Simulation summary

With PBE+D3(BJ), we obtain for ReMo$_{3}$S$_{5}$Se$_{3}$ (Cm, #8) (-1.2% (100) biaxial strain) a distance from molybdenum to the furthest atom in its first coordination sphere of 2.563 Å and a lattice strain Δd/d$_{0}$ of the (100) planes of 0.535 %. Calculations on W2Mo2S5Te3 (Cm) (-1.5% biaxial strain in the (010) plane) with PBE+D3(BJ) yield a distance from molybdenum to the furthest atom in its first coordination sphere of 2.732 Å and a lattice strain Δd/d$_{0}$ of the (010) planes of 0.412 %. Calculations on MoTiZr$_{2}$S$_{8}$ (P2/m, #10) (-1% strain applied along the [100] axis) with rev-vdW-DF2 yield a distance from molybdenum to the furthest atom in its first coordination sphere of 2.462 Å and a ⟨ε$_{⊥}$⟩ of 0.188 %. Calculations on WMoSe4 (Pmmn) (-0.5% biaxial strain in the (010) plane) with PBE+D3(BJ) yield a distance from molybdenum to the furthest atom in its first coordination sphere of 2.530 Å and a lattice strain Δd/d$_{0}$ of the (010) planes of 0.204 %. Calculations on WMo2AlN4 (Cm) (+0.75% biaxial strain in the (001) plane) with DFT-PBE yield a distance from molybdenum to the furthest atom in its first coordination sphere of 2.123 Å and a lattice strain Δd/d$_{0}$ of the (001) planes of -0.445 %. Calculations on Mo$_{2}$S$_{3}$Se (Pmm2, #25) (+1.2% (010) biaxial strain) with PBE+D3(BJ) yield a distance from molybdenum to the furthest atom in its first coordination sphere of 2.530 Å and a lattice strain Δd/d$_{0}$ of the (010) planes of -0.432 %. Calculations on CrMo$_{3}$N$_{4}$ (C2/m, #12) (pressurized to 5 GPa) with DFT-PBEsol yield a distance from molybdenum to the furthest atom in its first coordination sphere of 2.149 Å and a ΔV/V$_{0}$ of -1.347 %. Calculations on MoWV$_{2}$S$_{8}$ (Pmm2, #25) (+1.5% (010) biaxial strain) with PBE+D3(BJ) yield a distance from molybdenum to the furthest atom in its first coordination sphere of 2.397 Å and a lattice strain Δd/d$_{0}$ of the (010) planes of -0.754 %. With DFT-r2SCAN, we obtain for MoW$_{2}$Nb (Pm, #6) (+0.75% strain applied along the [100] axis) a distance from molybdenum to the furthest atom in its first coordination sphere of 2.788 Å and a ⟨ε$_{⊥}$⟩ of -0.260 %. Calculations on MoW$_{5}$N$_{6}$ (Imm2, #44) (+4.5% (001) biaxial strain) with DFT-r2SCAN yield a distance from molybdenum to the furthest atom in its first coordination sphere of 2.524 Å and a lattice strain Δd/d$_{0}$ of the (001) planes of -2.349 %. Calculations on VTa$_{2}$MoO$_{8}$ (Cm, #8) (-0.5% (001) biaxial strain) with DFT-PBE yield a distance from molybdenum to the furthest atom in its first coordination sphere of 1.773 Å and a lattice strain Δd/d$_{0}$ of the (001) planes of 0.448 %. Calculations on Ti3MoSi3Ge (Pmm2) (+2.4% biaxial strain in the (100) plane) with DFT-r2SCAN yield a distance from molybdenum to the furthest atom in its first coordination sphere of 2.988 Å and a lattice strain Δd/d$_{0}$ of the (100) planes of -2.260 %. Calculations on SnMoO5 (P21/m) (+1.6% biaxial strain in the (001) plane) with rev-vdW-DF2 yield a distance from molybdenum to the furthest atom in its first coordination sphere of 2.051 Å and a lattice strain Δd/d$_{0}$ of the (001) planes of -1.419 %. Calculations on TiMo3N2 (Imm2) with DFT-PBE yield a distance from molybdenum to the furthest atom in its first coordination sphere of 2.139 Å. With DFT-PBE, we obtain for WMo (Cmmm) (-2% biaxial strain in the (100) plane) a distance from molybdenum to the furthest atom in its first coordination sphere of 2.726 Å and a lattice strain Δd/d$_{0}$ of the (100) planes of 1.496 %. With DFT-r2SCAN, we obtain for MoWN$_{2}$ (Pmc2$_{1}$, #26) (-3% (100) biaxial strain) a distance from molybdenum to the furthest atom in its first coordination sphere of 2.179 Å and a lattice strain Δd/d$_{0}$ of the (100) planes of 2.233 %. With DFT-PBEsol, we obtain for Mo$_{5}$B$_{6}$ (Cmmm, #65) (+1.5% (001) biaxial strain) a distance from molybdenum to the furthest atom in its first coordination sphere of 2.550 Å and a lattice strain Δd/d$_{0}$ of the (001) planes of -1.059 %. Calculations on MoCoSi (Amm2) (+1.5% uniaxial strain along [001]) with DFT-PBEsol yield a distance from molybdenum to the furthest atom in its first coordination sphere of 2.915 Å and a ⟨ε$_{⊥}$⟩ of -0.370 %. With DFT-PBEsol, we obtain for Mo$_{3}$WNb (Fmm2, #42) (-1% (001) biaxial strain) a distance from molybdenum to the furthest atom in its first coordination sphere of 3.201 Å and a lattice strain Δd/d$_{0}$ of the (001) planes of 0.923 %. With DFT-PBE, we obtain for W2MoO9 (Cmmm) (-1% biaxial strain in the (001) plane) a distance from molybdenum to the furthest atom in its first coordination sphere of 1.917 Å and a lattice strain Δd/d$_{0}$ of the (001) planes of 0.118 %. With DFT-PBE, we obtain for MoHfO$_{5}$ (Pmn2$_{1}$, #31) a distance from molybdenum to the furthest atom in its first coordination sphere of 1.767 Å. With PBE+D3(BJ), we obtain for NbWMo2Se8 (Pmm2) a distance from molybdenum to the furthest atom in its first coordination sphere of 2.535 Å. Calculations on Mo$_{2}$WSi$_{6}$ (C222, #21) (-1.6% strain applied along the [010] axis) with DFT-PBEsol yield a distance from molybdenum to the furthest atom in its first coordination sphere of 2.662 Å and a ⟨ε$_{⊥}$⟩ of 0.307 %. With PBE+D3(BJ), we obtain for WMo$_{3}$S$_{8}$ (Pmm2, #25) a distance from molybdenum to the furthest atom in its first coordination sphere of 2.406 Å.